DFT results

With transition-state theory on r²SCAN+rVV10, we obtain for the reaction Ru(EtCp)2 → Ru(EtCp)* + EtCp* (Ru(EtCp)2 = bis(ethylcyclopentadienyl)ruthenium) at a full inhibitor layer of butylsilane (bound by SiH3(nBu) → SiC4H11* + ½ H2; 6.1 per nm²) on bare Cu(111) slab (1.48 nm² surface unit cell, gas-phase pressure of 10 Pa) (remark: not checked against measurements; a surface atom is drawn up, over an unknown barrier; from a constrained structure, not a true saddle; its electronic state is in doubt; the final products' energy is unknown; with estimated vibrations) a log10(r_net / s⁻¹) per site at 150 °C, competing reactions neglected of -61.0, a log10(r_net / s⁻¹) per site at 250 °C, competing reactions neglected of -49.5 and a log10(r_net / s⁻¹) per site at 350 °C, competing reactions neglected of -41.6.
Calculations on the reaction O-H* + RuCpEt(CO)2 → O-Ru(C5H5)(CO)2* + C2H6 (RuCpEt(CO)2 = dicarbonyl(cyclopentadienyl)(ethyl)ruthenium) at a full inhibitor layer of acetic acid (bound by AcOH + OH* → C2H3O2* + H2O; 3.4 per nm²), less one molecule per cell, on amorphous SiO2 with 4.1 OH/nm² (A = 1.45 nm² per cell) with HSE06-D3(BJ)//r²SCAN+rVV10 (remark: not checked against measurements; one patch of a glass that a learned potential made; the slab has a lower form) yield a TS energy relative to separated reactants of 0.93 eV, an activation barrier from the adsorbed state of 1.67 eV, a shift of the transition-state energy by the inhibitor, inhibited less uninhibited surface, each at its best site of 0.87 eV, a reaction energy with the products still adsorbed, referenced to the separated reactants of -0.79 eV and a ΔE_rxn (separated reactants → separated products) of -0.48 eV.
Calculations on the reaction [C6H5N]H* + TiBr4 → [C6H5N]TiBr3* + HBr at a full inhibitor layer of aniline (bound by aniline → C6H6N* + ½ H2; 4.5 per nm²), less one molecule per cell, on bare TiN(100) (1.78 nm² cell, gas at 10 Pa) with transition-state theory on r²SCAN+rVV10 (remark: not checked against measurements; from a constrained structure, not a true saddle; the top may be a constrained point on the way into the layer; with estimated vibrations) yield a log10(r_net / s⁻¹) per site at 250 °C, competing reactions neglected of -0.9, a log10(r_net / s⁻¹) per site at 400 °C, competing reactions neglected of -0.9 and a log10(r_net / s⁻¹) per site at 550 °C, competing reactions neglected of -0.9.
Calculations on the reaction Mo(NMe2)4 → C8H23MoN4* + H* (by C-H scission; Mo(NMe2)4 = tetrakis(dimethylamido)molybdenum) at a full inhibitor layer of aniline (bound by aniline → C6H6N* + ½ H2; 2.7 per nm²), less one molecule per cell, on bare W(110) (1.48 nm² cell, gas at 10 Pa) with transition-state theory on r²SCAN+rVV10 (remark: not checked against measurements; an unconfirmed saddle; with estimated vibrations) yield a log10(k_−1/s⁻¹) for the reverse step at 250 °C of -1.2 and a log10 of the fraction of impinging molecules that react at 250 °C of -6.5.
With r²SCAN+rVV10, we obtain for MoO2Cl2 adsorbed on a full inhibitor layer of aniline (bound by aniline + OH* → C6H6N* + H2O; 4.6 per nm²) on hydroxylated monoclinic HfO2(-111), with 2.3 terminal OH and 2.3 bridging OH per nm² (1.31 nm² cell) a closest approach of the molecule's Mo to any inhibitor H atom of 3.12 Å, a Δz of the precursor's Mo from the undisturbed layer's top heavy atom, positive above it of 2.9 Å and a q_Bader of the adsorbed molecule of -0.03 e.
With r²SCAN+rVV10, we obtain for the reaction RuO4 → RuO3* + O* on bare Rh(111) slab (A = 0.99 nm² per cell) (remark: this method missed its lab check on barriers; a bond of the adsorbed molecule is much longer than in the gas; a higher saddle may lie on the way; a lower path may exist; r2SCAN+rVV10's magnetism here may be an artefact) an activation barrier from the adsorbed state of 0.06 eV.
Calculations on the reaction N-H* + RuCp2 → N-Ru(C5H5)* + CpH (RuCp2 = bis(cyclopentadienyl)ruthenium) on β-Si3N4(0001) with 6.0 Cl and 6.0 NH per nm² (1.50 nm² cell, gas at 10 Pa) with transition-state theory on r²SCAN+rVV10 (remark: this method missed its lab check on sticking probabilities; a higher saddle may lie on the way) yield an Arrhenius activation energy of the surface reaction starting from the adsorbed state at 250 °C of 4.73 eV, a base-10 logarithm of the Arrhenius A factor for reaction from the adsorbed precursor state in s⁻¹ at 250 °C of 12.7, a log10[k(250 °C)/s⁻¹] for the adsorbed precursor state reacting of -32.9 and a log10 of the fraction of impinging molecules that react at 250 °C of -45.9.
Calculations on H2 adsorbed on disordered RuO2 layer on Ru(0001), with 3.8 OH per nm² (a model of ruthenium's native oxide), carrying the product of O-H* + MoF6 → O-MoF5* + HF (1.57 nm² cell) with transition-state theory on r²SCAN+rVV10 (remark: not checked against measurements; one patch of a glass that a learned potential made; the precursor's own reaction is doubtful) yield a 150 °C rate constant for desorption as the intact molecule, as log10(k/s⁻¹) of 12.9.
Calculations on tetrakis(dimethylamido)hafnium adsorbed on a full inhibitor layer of (dimethylamino)trimethylsilane (bound by SiMe3(NMe2) + H* → SiC3H9* + C2H7N; 3.4 per nm²), less one molecule per cell, on Si(100)(2×1) saturated with one OH/H pair per dimer (all OH on one side of the row) (A = 1.18 nm² per cell) with transition-state theory on ωB97M-V//r²SCAN+rVV10 (remark: not checked against measurements; with estimated vibrations) yield an Arrhenius E_des for intact molecular desorption at 250 °C of 0.83 eV, a 150 °C rate constant for desorption as the intact molecule, as log10(k/s⁻¹) of 9.2, a 250 °C rate constant for desorption as the intact molecule, as log10(k/s⁻¹) of 11.1 and a 350 °C rate constant for desorption as the intact molecule, as log10(k/s⁻¹) of 12.4.
With transition-state theory on rev-vdW-DF2//r²SCAN+rVV10, we obtain for the reaction Ru(EtCp)2 → C14H17Ru* + H* (by C-H scission; Ru(EtCp)2 = bis(ethylcyclopentadienyl)ruthenium) at a full inhibitor layer of (dimethylamino)dimethyl(3,3,3-trifluoropropyl)silane (bound by SiMe2(C2H4CF3)(NMe2) → SiC7H15NF3* + ½ H2; 1.9 per nm²), less one molecule per cell, on bare Ru(0001) (1.57 nm² cell, gas at 10 Pa) (remark: not checked against measurements; an unconfirmed saddle; assumes that the H is carried off; with estimated vibrations) a log10(r_net / s⁻¹) per site at 150 °C, competing reactions neglected of 4.2, a log10(r_net / s⁻¹) per site at 250 °C, competing reactions neglected of 4.1 and a log10(r_net / s⁻¹) per site at 350 °C, competing reactions neglected of 4.1.
With r²SCAN+rVV10, we obtain for the reaction O-H* + MoCl5 → O-MoCl4* + HCl at a full inhibitor layer of 1,2-ethanedithiol (bound by ethanedithiol + OH* → C2H5S2* + H2O; 2.7 per nm²) on amorphous Al2O3 with 7.2 OH/nm² (A = 1.11 nm² per cell) (remark: an unconfirmed saddle; one patch of a glass that a learned potential made; the slab has a lower form) a reacting H···Cl separation at the transition state of 1.45 Å, a reacting Mo···O separation at the transition state of 1.92 Å, a reacting O···H separation at the transition state of 1.38 Å and a reacting Mo···Cl separation at the transition state of 2.59 Å.
Calculations on the reaction Hf(MeCp)2Me2 → HfC13H17* + CH3* (Hf(MeCp)2Me2 = dimethylbis(methylcyclopentadienyl)hafnium) on amorphous MoO3 with 4.1 OH per nm² (a model of molybdenum's native oxide) (1.46 nm² cell, gas at 10 Pa) with transition-state theory on rev-vdW-DF2//r²SCAN+rVV10 (remark: this method missed its lab check on sticking probabilities; a higher saddle may lie on the way; a spin crossing wasn't calculated; its electronic state is in doubt; one patch of a glass that a learned potential made; the path was followed in a higher electronic state; the product isn't quite the equation's; with estimated vibrations) yield a log10(r_net / s⁻¹) per site at 150 °C, competing reactions neglected of -2.9, a log10(r_net / s⁻¹) per site at 250 °C, competing reactions neglected of -2.7, a log10(r_net / s⁻¹) per site at 350 °C, competing reactions neglected of -2.5 and a log10(r_net / s⁻¹) per site at 450 °C, competing reactions neglected of -2.7.
With transition-state theory on optB88-vdW//r²SCAN+rVV10, we obtain for HfCl4 adsorbed on a full inhibitor layer of trimethoxy(propyl)silane (bound by Si(nPr)(OMe)3 → SiC6H15O3* + ½ H2; 1.4 per nm²) on bare Co(0001) slab (A = 1.47 nm² per cell) (remark: not checked against measurements; the inhibitors move aside, over an unknown barrier; with estimated vibrations) an Arrhenius E_des for intact molecular desorption at 250 °C of 2.40 eV, a 150 °C rate constant for desorption as the intact molecule, as log10(k/s⁻¹) of -12.3, a 250 °C rate constant for desorption as the intact molecule, as log10(k/s⁻¹) of -6.8 and a 350 °C rate constant for desorption as the intact molecule, as log10(k/s⁻¹) of -3.1.
Calculations on tricarbonyl(trimethylenemethane)ruthenium adsorbed on a full inhibitor layer of aniline (bound by aniline → aniline*; 1.3 per nm²) on bare Ir(111) (1.59 nm² cell) with r²SCAN+rVV10 (remark: not checked against measurements) yield a non-dissociative adsorption energy (negative if bound) of -0.98 eV.
With r²SCAN+rVV10, we obtain for the reaction N-H* + Ru(EtCp)2 → N-Ru(EtCp)* + EtCpH (Ru(EtCp)2 = bis(ethylcyclopentadienyl)ruthenium) on θ-TaN(0001) with every next-layer N site taken by NH (A = 0.89 nm² per cell) (remark: this method missed its lab check on barriers; a structure isn't fully relaxed; crowded by its periodic images) an activation barrier from the adsorbed state of 3.48 eV and a TS energy relative to separated reactants of 2.43 eV.
Calculations on the reaction MoH2(C5H5)* + H2 → MoH3* + CpH on hydroxylated monoclinic ZrO2(-111), with 4.5 bridging OH per nm², carrying the product of O-H* + MoCp2H2 → O-MoH2(C5H5)* + CpH (1.33 nm² surface unit cell, gas-phase pressure of 10 Pa) with transition-state theory on optB88-vdW//r²SCAN+rVV10 (remark: not checked against measurements) yield an activation energy from the local Arrhenius slope for gaseous product desorption at 250 °C of 1.39 eV and a 250 °C desorption rate constant of the gaseous product, as log10(k/s⁻¹) of 4.7.